CHfSiV (Pmn2₁, no. 31) / r2SCAN meta-GGA / N(E) within ~0.2 eV of E_F: 0.583 states/eV per atom
NbSi₂ (niobium disilicide) (Cmcm, no. 63) / MACE-MPA-0 (machine-learned potential) (remark: without LO-TO splitting) / highest optical phonon frequency at Γ: 359 cm^-1
CoRe₂Sn₃ (Cmmm, no. 65), using the Mn₂CoSn₃ cell parameters / r2SCAN meta-GGA (remark: doubtful: the cells may be in different spin or electronic states, so their differences needn't come from the stated change; without LO-TO splitting) / highest optical phonon frequency at Γ: 240 cm^-1
NaORb₅STe (P4mm, no. 99) / TM / orientationally averaged effective hole mass (harmonic average): 1.964 m_e / enthalpy of mixing ΔH_mix from the P4/mmm end members Rb₅NaO₂Te and Rb₅NaS₂Te: 6.972 meV per atom